r2SCAN meta-GGA run on Sc4MgRu3 [P4/mmm] finished: Fermi-level DOS projected onto Sc 3d orbitals (per eV per Sc atom) = 0.45, Fermi-level DOS projected onto Ru 4d orbitals (per eV per Ru atom) = 0.26
r2SCAN meta-GGA run on As2 Ga2 K2 O7 [Imm2, no. 44] finished: VB1–VB2 splitting = 0.55 eV